Compound & Symmetry & Case & Method & Remark & Result \\
\hline
AlB2-type manganese diboride & - & Mg at the Mn position, 1 in 8 & HSE & - & substitution energy E$_{sub}$ 0.69 eV \\
Hf$_2$TiNbSi$_8$ & C222 & neutral vacancy on the Si sublattice (next to 2 Hf, 9 Si and 3 Ti), 36-atom cell, from the pure elements & GGA-PBEsol & - & ΔE$_f$ 2.62 eV \\
HfCo$_4$Ge$_6$ & I$\bar{4}$2m & - & PET-OMat-S (machine-learned potential) & - & minimum optical phonon frequency ω$_{min}$ at the Γ point (imaginary modes negative) 71.10 cm^-1 \\
(101)-oriented Lu$_2$MoO$_6$ surface & I$\bar{4}$2m & 15.4 Å film & HISS & - & calculated energy gap 5.29 eV \\
VMo4 & C2/m & (010) surface, 4.4 Å film & r²SCAN & - & average nearest-neighbor distance 2.494 Å; height difference between the highest and lowest nuclei in the film 2.080 Å; shortest interatomic contact 2.461 Å \\
Mn2Ag2AsS6 & C2/m & (110) surface, 10.1 Å film & LDA & not the ground state & density of electronic states g(E) within roughly 0.2 eV on either side of the Fermi level 0.326 states/eV per atom; electron spin polarization in an energy window around E$_F$ 6.84 %; maximum spin magnetic moment on a single atom 3.574 μ_B \\
(100)-oriented FePdNi$_4$ surface & C2/m & 11.3 Å film & EAM (force field) & - & E$_{surf}$ 1.90 J m⁻² \\
ordered Hf$_{0.125}$Ti$_{0.875}$N & Cmmm & neutral N interstitial, 32-atom cell & GGA-PBEsol & - & density of electronic states g(E) within roughly 0.4 eV on either side of the Fermi level 0.377 states/eV per atom \\
Ni$_5$O$_8$ & R$\bar{3}$m & neutral O interstitial, 26-atom cell & r²SCAN & - & density of electronic states g(E) within roughly 0.4 eV on either side of the Fermi level 0.203 states/eV per atom; electron spin polarization in an energy window around E$_F$ 67.08 %; net spin magnetization integrated over the cell 8 μ_B; maximum spin magnetic moment on a single atom 1.674 μ_B \\
LiF2H & R-3m & O substituting for F, 1 in 16 & SevenNet-l3i5+D3(BJ) (machine-learned potential) & - & substitution energy E$_{sub}$ 3.19 eV \\
SrRhGa & P4/nmm & - & HSE & doubtful: it includes the strain energy of another functional's geometry & E$_{form}$ -0.76 eV per atom \\
TiIrRhIn & I-4m2 & Nb substituting for Ti, 1 in 8 & HSE & - & density of electronic states g(E) within roughly 0.4 eV on either side of the Fermi level 0.258 states/eV per atom \\
Y$_4$SiSb$_2$ & I$\bar{4}$2d & Bi at the Sb position, 1 in 8 & SCAN+rVV10 & doubtful: it includes the strain energy of another functional's geometry & substitution energy E$_{sub}$ 0.44 eV \\
FeRh$_2$Pt & P4/mmm & neutral vacancy on the Pt sublattice, 32-atom cell & LDA (VWN) & - & density of electronic states g(E) within roughly 0.4 eV on either side of the Fermi level 1.168 states/eV per atom; electron spin polarization in an energy window around E$_F$ 5.96 %; net spin magnetization integrated over the cell 30.91 μ_B; maximum spin magnetic moment on a single atom 3.077 μ_B \\
Ti$_4$Ga$_2$Sn$_5$Ge & Cm & - & r²SCAN & - & density of electronic states g(E) within roughly 0.4 eV on either side of the Fermi level 0.411 states/eV per atom; ΔH$_{mix}$ relative to Ti$_2$GaGe$_3$ (Amm2) and Ti$_2$GaSn$_3$ (Amm2) 21.90 meV/atom \\
MnGaSi & I4/mmm & - & PET-OMat-S (machine-learned potential) & - & K$_0$ 129 GPa \\
BiSbSe$_3$ & Pmn2$_1$ & 2D slab, 2 layers & HSE06+D3(BJ) & - & calculated minimum vertical band gap 1.471 eV; hole eff. mass (directional harmonic avg.) 0.686 m_0 \\
Fe3Co2Pt & P-3m1 & (10-10) surface, 7.0 Å film & r²SCAN & - & work function 4.08 eV \\
Ba$_2$NH (barium nitride hydride) & R3m & P at the N position, 1 in 7 & BLYP & doubtful: it includes the strain energy of another functional's geometry & substitution energy E$_{sub}$ -0.28 eV \\
(010)-oriented CoMnS$_3$ surface & P2$_1$/m & 9.8 Å film & HISS & - & density of electronic states g(E) within roughly 0.2 eV on either side of the Fermi level 0.115 states/eV per atom; electron spin polarization in an energy window around E$_F$ 99.99 %; maximum spin magnetic moment on a single atom 3.480 μ_B \\
Ti$_6$PdSb$_2$ & P31m & neutral vacancy on the Sb sublattice, 27-atom cell, from the pure elements & r2SCAN-L & doubtful: it includes the strain energy of another functional's geometry & ΔE$_f$ 3.82 eV \\
Ba5V5O14 & P-3m1 & Ca substituting for Ba (9-fold site), 1 in 5 & r²SCAN & - & substitution energy E$_{sub}$ 0.69 eV \\
AgZnTe$_2$ & - & (110) slab, about 9 Å thick & r²SCAN & - & density of electronic states g(E) within roughly 0.2 eV on either side of the Fermi level 0.597 states/eV per atom \\
KNaGe2As2 & - & (11-20) film, about 8 Å thick, with In for the outermost Na & r²SCAN & - & electron affinity (EA) 2.68 eV \\
(11$\bar{2}$0)-oriented MgPb$_2$S$_3$ surface & P$\bar{3}$m1 & 12.0 Å film & PET-MAD-S 1.6 (machine-learned potential) & doubtful: the cells may differ in a second way, such as a distortion that only some of them made, so their differences needn't come from the stated change & E$_{surf}$ 0.40 J m⁻² \\
(101)-oriented alpha-sodium alanate surface & - & 13.5 Å film & HISS & - & IP 6.89 eV \\
Ni3C & R-3c & Ta substituting for Ni, 4.17% Ta & r²SCAN & - & density of electronic states g(E) within roughly 0.4 eV on either side of the Fermi level 0.561 states/eV per atom \\
Mg$_7$TiH$_{16}$ & Fm$\bar{3}$m & neutral vacancy on the Mg sublattice (site 2 of 2), 24-atom cell & rMS-RPBEl & - & density of electronic states g(E) within roughly 0.4 eV on either side of the Fermi level 0.117 states/eV per atom; net spin magnetization integrated over the cell 0.780 μ_B; maximum spin magnetic moment on a single atom 0.592 μ_B \\
(10$\bar{1}$0)-oriented Pd$_5$Zn surface & P$\bar{6}$2m & 8.2 Å film & r2SCAN+D3(BJ) & - & work function 4.61 eV \\
HgZnSeTe & P$\bar{4}$m2 & Cd at the Zn position (next to 4 Te), 1 in 8 & evGW0@r2SCAN & - & calculated largest eigenvalue gap in the neighborhood of the Fermi level 0.571 eV; calculated energy gap between occupied and unoccupied states 0.571 eV \\
Zn$_4$SiGeO$_8$ & I$\bar{4}$ & - & HSE & - & average volume per atom 11.9 Å³/atom \\
Pd$_3$RhNi$_4$As$_2$P$_2$ & I4mm & - & r²SCAN & - & K$_0$ 177 GPa \\